Within DFT-r2SCAN, ordered In₁.₅Ga₀.₅O₃ [R3̄] is found to have a Ga 4p orbital occupancy per atom of 0.7, a band center ε_4p − E_VBM of occupied Ga states of -3.18 eV, an O 2p orbital occupancy per atom of 4.9 and a band center ε_2p − E_VBM of occupied O states of -1.96 eV.
the Pt-Fe-Al compound Pt₂FeAl [P4/mmm] was studied in DFT-r2SCAN, where its volume-normalised absorption cross-section of a small spherical particle in water over 400–700 nm equals 16 μm²/μm³ and its volume-normalised absorption cross-section of a small spherical particle in water over 700–1350 nm equals 3.7 μm²/μm³.